Computed values

AuIn2 (space group No. 225), Ru atom occupying an In lattice site, 12.5% Ru doping
functional: DFT-HSE06
N(E) within ~0.4 eV of E_F: 0.402 states/eV per atom
spin polarization near the Fermi level: -12.66 %
maximum local spin moment: 2.222 μ_B

Nb3Fe7CoAl (space group No. 156), neutral Co-on-Fe antisite (next to 6 Fe), 36-site supercell
functional: HSE12s
remark: not the ground state
N(E) within ~0.4 eV of E_F: 0.464 states/eV per atom
spin polarization near the Fermi level: 14.23 %
cell spin magnetic moment: 58.87 μ_B
maximum local spin moment: 3.301 μ_B

ScS (scandium monosulfide) (space group No. 194), Ti atom occupying a Sc lattice site, 1 of 18 replaced
functional: DFT-HSE06
N(E) within ~0.4 eV of E_F: 0.397 states/eV per atom
spin polarization near the Fermi level: -3.87 %
cell spin magnetic moment: 1.245 μ_B
maximum local spin moment: 1.268 μ_B

In5GeSeS3 (space group No. 8)
functional: AM05
N(E) within ~0.4 eV of E_F: 0.258 states/eV per atom

Hf2RhAl3 (space group No. 166), neutral Rh-on-Hf antisite, 24-site supercell
functional: optB86b-vdW
N(E) within ~0.4 eV of E_F: 0.661 states/eV per atom

WMo3N2 (space group No. 115)
functional: DFT (LDA)
N(E) within ~0.4 eV of E_F: 0.649 states/eV per atom

BaPt2CuGa4 (space group No. 166)
functional: vdW-DF2
N(E) within ~0.4 eV of E_F: 0.425 states/eV per atom

Fe3Co (space group No. 12)
functional: DFT-HSE06
N(E) within ~0.4 eV of E_F: 0.297 states/eV per atom
spin polarization near the Fermi level: -35.37 %
maximum local spin moment: 3.047 μ_B

PtAgF4 (space group No. 69), Ir atom occupying a Pt lattice site, 1 of 4 replaced
functional: DFT-PBEsol
remark: doubtful
N(E) within ~0.4 eV of E_F: 0.827 states/eV per atom
spin polarization near the Fermi level: -37.78 %
cell spin magnetic moment: 4.907 μ_B
maximum local spin moment: 1.259 μ_B

Sr5Ge2Sb (space group No. 69), neutral vacant Sr site (9-fold site), 32-site supercell
functional: DFT-r2SCAN
N(E) within ~0.4 eV of E_F: 0.307 states/eV per atom

La2RuPt3As4 (space group No. 115), neutral vacant As site (site 2 of 3), 30-site supercell
functional: DFT-PBEsol
N(E) within ~0.4 eV of E_F: 0.600 states/eV per atom

RuCuAl3 (space group I4mm), neutral Al-on-Ru antisite, 25-atom cell
functional: DFT (LDA)
N(E) within ~0.4 eV of E_F: 0.280 states/eV per atom